First-principles data

Crystal & Space group & Theory & Result \\
\hline
cubic perovskite MgRbF3 & Pm-3m & PBE & G_VRH 41.06 GPa; E_VRH 101.6 GPa; elastic tensor component C11 109.8 GPa; elastic tensor component C12 41.93 GPa; elastic tensor component C44 46.65 GPa; Poisson's ratio (Hill) 0.238 \\
trigonal ScInAlN3 & P3m1 & PBE & G_VRH 115.3 GPa; E_VRH 289.5 GPa; elastic tensor component C11 377.8 GPa; elastic tensor component C12 127.2 GPa; elastic tensor component C13 86.84 GPa \\
monoclinic RuPtGeSi & P21 & PET-OMat-S (machine-learned potential) & G_VRH 50.21 GPa; E_VRH 138.1 GPa; Poisson's ratio (Hill) 0.376; longitudinal wave velocity of the polycrystalline aggregate 4.691 km s⁻¹; shear sound speed (polycrystalline) 2.094 km s⁻¹; Debye temperature from elastic constants 289.2 K \\
rhombohedral MgCoTi2O6 & R3 & rigid-ion Morse (force field) & G_VRH 75.45 GPa; E_VRH 195.7 GPa; ω_max(Γ) of the simulation cell 793.1 cm⁻¹; ΔH_mix relative to CoTiO3 (R-3) and MgTiO3 (R-3) 0.020 meV atom⁻¹; Poisson's ratio (Hill) 0.297; longitudinal wave velocity of the polycrystalline aggregate 7.782 km s⁻¹ \\